Compound  Space group  Case  Theory  Remark  Result
bixbyite In2O3  Ia-3  Mo on In's site next to interstitial F, charge 0, spin 1, on the In site with 6 O at a mean 2.19 Å, about C1 symmetry, nucleus: In with 6 O at 2.11 to 2.21 Å, 3.41 Å from the atom with the most spin  PBEsol on HSE06 geometries  -  e²Qq/h of ¹¹⁵In 181 MHz; spin density integrated over the atom's Voronoi cell 0.010 electrons
InGaZnO4  P2/m  Li on Zn's site next to W on In's site, Ga and Zn ordered in rows, charge +1, spin 1/2, on the In site with 6 O at a mean 2.19 Å, about C1 symmetry, nucleus: In with 6 O at 2.14 to 2.26 Å, 3.34 Å from the atom with the most spin  HSE  sensitive to the k-mesh  e²Qq/h of ¹¹⁵In 158 MHz; asymmetry parameter of the electric-field-gradient (EFG) tensor 0.39; spin density integrated over the atom's Voronoi cell 0.016 electrons; PAW-sphere s spin population of the atom 0.014 electrons; net p-electron spin within the atom's projector augmented-wave sphere 0.005 electrons; d-orbital spin population in the atom's PAW sphere 0.001 electrons